When the etch step (*Si)2(*SiH)SiH + HCl(g) → (*Si)2(*SiH)SiCl + H2(g) (HCl replacing H) on Si(100)-(2×1) surface with every surface dimer terminated by one H per atom (in-plane supercell area: 1.18 nm2) is calculated with transition-state theory on RPBE//r²SCAN+rVV10 (remark: r2SCAN+rVV10 missed its lab check on barriers), the log10 of the rate of crossing the barrier in s⁻¹ (from the gas at 1 Torr, per free site, 25 °C) is -22.9, the log10 of the rate of crossing the barrier in s⁻¹ (from the gas at 1 Torr, per free site, 250 °C) is -11.6 and the log10 of the rate of crossing the barrier in s⁻¹ (from the gas at 1 Torr, per free site, 600 °C) is -5.5. When the reaction O-AlMe2* + H → O-AlMe* + CH4 (ligand's removal by a hydrogen atom; following O-H* + AlMe3 → O-AlMe2* + CH4; the grafted Al is bonded to one O and one OH of the surface) on SiO$_{2}$(101) surface (α-cristobalite) bearing 4.9 OH/nm² as single silanols (1.63 nm² simulation cell) is calculated with transition-state theory on rev-vdW-DF2//r²SCAN+rVV10 (remark: not checked against measurements), the log10 of the rate of crossing the barrier in s⁻¹ (from the gas at 1 Torr, per free site, 100 °C) is -2.4, the log10 of the rate of crossing the barrier in s⁻¹ (from the gas at 1 Torr, per free site, 200 °C) is -1.0, the log10 of the rate of crossing the barrier in s⁻¹ (from the gas at 1 Torr, per free site, 300 °C) is 0.0 and the log10 of the rate of crossing the barrier in s⁻¹ (from the gas at 1 Torr, per free site, 400 °C) is 0.6.